LiGdW₂O₈ (P2/c); DFT (r2SCAN); m*_DOS (electrons): 6.4 m₀; effective conduction band density of states (300 K): 4e+20 cm^-3; CB1–CB2 separation within the CBM spin channel: 0.02 eV; effective mass (holes): 3.7 m₀; hole DOS mass m_dh: 4.6 m₀; effective density of states for holes at room temperature: 2.5e+20 cm^-3